Within DD-PBE0 on HSE06 geometries, a technetium substitutional on silicon in 4H-carborundum (4H polytype, charge 0, spin 1/2, on the quasi-cubic site of Si, about C1 symmetry, nucleus: C with 3 Si at 1.87 to 1.88 Å and 1 Tc at 2.04 Å, 2.04 Å from the atom with the most spin) is found to have an A_iso(¹³C) of -13.1 MHz, an axial component b of the carbon-13 hyperfine tensor (A∥ = a + 2b) of 1.79 MHz and a net unpaired spin inside the atomic Voronoi polyhedron of 0.014 electrons.
A lithium substitutional in cubic diamond (carbon) (charge 0, spin 3/2, about C3v symmetry, nucleus: C with 4 C at 1.53 to 1.55 Å, 4.52 Å from the atom with the most spin, mean of 6 alike) was studied in r2SCAN on HSE06 geometries (remark: in a test radical the isotropic part was over 25% off the all-electron value), where its A_iso(¹³C) equals 9.71 MHz and its axial component b of the carbon-13 hyperfine tensor (A∥ = a + 2b) equals 1.81 MHz.